Simulation summary

Task: estimate the vdW-DF-cx result for Y2GeSiO7 (Cm, monoclinic) (uniaxially strained by -0.75% along [001]).
Answer: mean electron mass 0.48 m_e

Q: What does optB88-vdW give for YAlGa2N4 (yttrium aluminum gallium nitride) (I-4, tetragonal)?
A: The hole mass (harmonic mean over directions) is 1.759 m_e.

Q: What does SevenNet-l3i5 (machine-learned potential) give for Ba3CdF8 (Pm)?
A: The volume is 17.6 Å³/atom.

Q: What does DFT-LDA give for a sheet of ZrNbSe2Te2?
A: The mean distance to the nearest neighbour is 2.660 Å, the height between the outermost atoms is 3.481 Å, the lattice constant a is 3.624 Å, the lattice constant b is 6.290 Å and the mean distance from the Nb site to its 6 nearest neighbours is 2.690 Å.